Calculated properties

compound, space group, system, method, remark, result
Al₂O₃ in non-crystalline form, -, "reaction Al-O + H2O → Al-OH + H-O of one molecule with one Al-O bond, attack at the Al of one AlO5 unit, 1.78 Å bond taken as typical, leaving O shared by 3 Al at 129° and 136° to this bond", transition-state theory on r²SCAN+rVV10, "not checked against measurements; a learned potential made the glass; other bonds change too; the search is unsure in glasses with a metal; rough, as the saddle's unstable mode wasn't resolved; the attacked bond doesn't fully break; a higher saddle may lie on the way; no tunnelling or back reaction", "base-10 logarithm of the per-bond reaction rate in s⁻¹ under equilibrium with the gas phase (p = 1 bar, T = 400 °C) -8.1; base-10 logarithm of the per-bond reaction rate in s⁻¹ under equilibrium with the gas phase (p = 1 bar, T = 900 °C) -2.9"
α-cristobalite SiO2(101) with 4.9 single silanols per nm², -, "reaction O-HfCl3* + tBuOH → O-HfCl2(OtBu)* + HCl (co-reactant's ligand exchange; following O-H* + HfCl4 → O-HfCl3* + HCl; the grafted Hf is bonded to one O and one OH of the surface), 1.63 nm² cell", transition-state theory on HSE06-D3(BJ)//r²SCAN+rVV10, r2SCAN+rVV10 missed its lab check on barriers; the products lie above the transition state, "log10[k(100 °C)/s⁻¹], starting from the adsorbed state 2.0; log10[k(200 °C)/s⁻¹], starting from the adsorbed state 4.2; log10[k(300 °C)/s⁻¹], starting from the adsorbed state 5.6; log10[k(400 °C)/s⁻¹], starting from the adsorbed state 6.6"
P21/c monoclinic phase of ZrO₂ with Ge dopants occupying 9.38% of cation sites, -, "stress-free, Zr₂₉Ge₃O₆₄ SQS supercell, one configuration", DFT-HSE06, -, "⟨ε^S⟩, static relative permittivity 19.1; minimum principal static dielectric constant (clamped, constant strain) 16.4; intermediate principal static dielectric constant at constant strain 19.5; maximum principal value of the clamped static dielectric tensor (constant strain) 21.4"
gas-phase dissociative electron attachment e⁻ + SiMe3(iPr) → SiMe3 + iPr⁻, -, -, ωB97M-V//ωB97X-D3(BJ), not checked against measurements, thermochemical threshold at 0 K 3.97 eV
Cu3P, P-3m1, r2SCAN structure, HSE06 + Boltzmann transport with a constant mean free path, not checked against measurements; the lattice has imaginary phonons at 295 K in one or more functionals, "three-axis average of the transverse orbital MR at a field-mean free path product of 100 T nm 1.0 %; three-axis average of the transverse orbital MR at a field-mean free path product of 1000 T nm 34 %; longitudinal orbital magnetoresistance Δρ/ρ at Bℓ = 100 T nm, averaged over three axes 0.37 %; longitudinal orbital magnetoresistance Δρ/ρ at Bℓ = 1000 T nm, averaged over three axes 13 %"
CuS2, Pnnm, -, r²SCAN+SOC, not checked against measurements, combined area of the spin-up and spin-down Fermi surfaces 25.0 Å⁻²; ⟨vF⟩ 6.17 ×10⁵ m/s; density of states at the Fermi level 0.422 states/(eV atom)
TiN, "Fm-3m, no. 225", V_N–Ar complex, PBEsol on rescaled r²SCAN geometries, "not checked against measurements; the small cell strains the interstitial, raising its energy", log₁₀ cv for 50% Ar trapping at 100 °C (cv in vacancies per host atom) -84.6; log₁₀ cv for 50% Ar trapping at 400 °C (cv in vacancies per host atom) -46.4; log₁₀ cv for 50% Ar trapping at 800 °C (cv in vacancies per host atom) -28.8
surface reaction CNH(ads) → CN(ads) + H(ads) on the Mo/N-terminated (001) plane of β-Mo₂N, -, -, harmonic transition-state theory on rev-vdW-DF2, this method missed its lab check on barriers; the program warned about an electronic state, log10 kf(200 °C) in s⁻¹ 5.7; log10 kf(300 °C) in s⁻¹ 7.0; log10 kf(400 °C) in s⁻¹ 8.0
"a rearranged form of bare β-Ga2O3(010), after replacing 0.7 O per nm² by 2 Br each", -, 1.37 nm² cell, r²SCAN+rVV10, "a rebuilt layer, which a real surface needn't reach", "mean Bader charge before modification of surface Ga bonded to 1 Br of the added atoms 1.92 e; mean Bader charge of surface Ga bonded to 1 added Br, after modification 1.86 e; mean d(Ga–O) of intact back bonds, pre-modification, surface Ga receiving 1 added Br 1.964 angstrom; average backbond length to O after the modification for surface Ga bound to 1 of the added Br (intact backbonds only) 1.895 angstrom"
dissociation step *CH₃C(O)₂CHC(C)O → *CH₃C(CH)(O)O + *CCO on the (10-11) facet of Ru, -, -, harmonic transition-state theory on optB88-vdW//rev-vdW-DF2, the same calculation in rev-vdW-DF2 missed its lab check on barriers, log10 kf(200 °C) in s⁻¹ 2.5; log10 kf(300 °C) in s⁻¹ 4.6; log10 kf(400 °C) in s⁻¹ 6.0; log10 of the backward rate constant in site⁻¹ s⁻¹ at 300 °C and unit coverages 1.3
polar orthorhombic HfO₂ with Ti substituting for 6.25% of the cations, -, "(001) film with εxx = εyy = -3% in the film plane, one Hf₃₀Ti₂O₆₄ SQS supercell, all polar units switched together via the tetragonal phase", DFT (LDA), "the same calculation in r2SCAN+rVV10 missed its lab check; the tetragonal structure is no minimum here, so the path may pass by others; real films switch at far lower fields", "intrinsic coercive field from the maximum slope of the switching path, forward 20.8 MV/cm; homogeneous-switching coercive field from the path's steepest slope, backward 20.7 MV/cm"
4H-SiC, "P6₃mc, no. 186", "mercury substituting for silicon, Si_h site, net magnetic moment 2 μB when the charge is 0 and 1 μB when it is -1", DFT-HSE06, such energies were too low in their lab check, "vertical PL energy, conduction band electron captured by the defect at q = 0 1.80 eV; vertical defect-to-conduction-band transition energy, initial charge -1 2.36 eV; vertical luminescence energy for valence-band hole capture, initial defect charge -1 0.78 eV; vertical photoionisation energy for hole release from charge state 0 1.34 eV"